Computed values

Q: What does DFT (r2SCAN) give for the fcc Ir Σ9 (221)[1-10] symmetrical tilt grain boundary containing Ta (solute in place of Ir, solute density per area 1.13 nm⁻²)?
A: The minimum Ta-Ir distance is 2.66 angstrom, the Bader charge on the tantalum solute is 1.79 e and the additional expansion perpendicular to the boundary plane vs. the clean boundary is 0.01 angstrom.